Li2Hf3ON4 in Immm | r2SCAN | hole effective mass in the lightest direction 0.18 m0 | highest hole effective mass in any crystal direction 44.77 m0 | valence-band DOS effective mass 1.26 m0 | energy separation between the highest and second-highest valence bands at the VBM k-point 0.23 eV | smallest energy separation to the next band among states near the valence band maximum 0.17 eV | depth of the highest opposite-spin valence state below the valence band maximum 0.00 eV
orthorhombic Rb4ZnSbCl3 in Pmn2_1 | a calculation of effective masses (r2SCAN on HSE06's structure, without spin-orbit coupling) | hole effective mass in the lightest direction 0.11 m0 | energy separation between the highest and second-highest valence bands at the VBM k-point 0.73 eV | minimum interband spacing to the next-higher band over near-edge electron states 0.18 eV | smallest energy separation to the next band among states near the valence band maximum 0.62 eV | energy of the lowest opposite-spin conduction state above the conduction band minimum 0.00 eV | depth of the highest opposite-spin valence state below the valence band maximum 0.00 eV
double perovskite Cs2AgAsCl6 in Fm-3m | a calculation of effective masses (r2SCAN on HSE06+D3's structure, without spin-orbit coupling) | hole effective mass in the lightest direction 0.43 m0 | highest hole effective mass in any crystal direction 0.43 m0 | energy separation between the highest and second-highest valence bands at the VBM k-point 1.13 eV | minimum interband spacing to the next-higher band over near-edge electron states 2.12 eV | smallest energy separation to the next band among states near the valence band maximum 1.03 eV
tetragonal CuGaGe2P4 in I-4 | a calculation of effective masses (r2SCAN on HSE06's structure, without spin-orbit coupling) | hole effective mass in the lightest direction 0.36 m0 | highest hole effective mass in any crystal direction 0.37 m0 | energy separation between the highest and second-highest valence bands at the VBM k-point 0.03 eV | minimum interband spacing to the next-higher band over near-edge electron states 0.49 eV | smallest energy separation to the next band among states near the valence band maximum 0.00 eV | energy of the lowest opposite-spin conduction state above the conduction band minimum 0.00 eV